Calculations on triclinic Ba1 Mg1 Nb1 O6 Y1 in P1, no. 1 with r2SCAN yield an effective mass of electrons at an angle of 2° to [101] of 1.2 m0, an effective mass of electrons at an angle of 10° to [10−1] of 6.2 m0 and an electron effective mass at 10° from the normal to the ac plane of 12 m0.

Calculations on Rb3PrTm2Te6 in C2/m with r2SCAN+rVV10 yield an electron effective mass along b of 0.43 m0, an electron effective mass along [100] of 0.43 m0 and an effective electron mass along c* of 0.73 m0.

With r2SCAN, we obtain for monoclinic Ca1 F7 Nb1 in P21/m, no. 11 an electron effective mass in a direction tilted 4 degrees from the perpendicular to the ab plane of 9.3 m0, an electron m* at 4° relative to the a axis of 22 m0 and an electron effective mass along b of 27 m0.

Calculations on hexagonal Br3 Fr1 Mn1 in P63/mmc, no. 194 with r2SCAN+U+rVV10 yield an effective mass of electrons in the (001) plane of 1.4 m0 and a m_e*[001] of 11 m0.

Calculations on In4GeSb2Te in I-42m with r2SCAN+rVV10 yield an effective mass of electrons in the (001) plane of 0.019 m0 and a m_e*[001] of 0.022 m0.

With r2SCAN+rVV10, we obtain for tetragonal At1 Ca1 H1 in P4/nmm, no. 129 an effective mass of electrons in the (001) plane of 0.55 m0 and a m_e*[001] of 0.42 m0.

Calculations on monoclinic Br2 Cd1 Cl2 Ga2 in C2/m, no. 12 with r2SCAN+rVV10 yield an electron effective mass along b of 0.44 m0, an electron m* at 5° relative to the a axis of 0.47 m0 and an electron effective mass in a direction tilted 5 degrees from the perpendicular to the ab plane of 0.78 m0.

Calculations on trigonal Br6 K1 Sc1 Sr1 in P-31c, no. 163 with r2SCAN+rVV10 yield an effective mass of electrons in the (001) plane of 19 m0 and a m_e*[001] of 36 m0.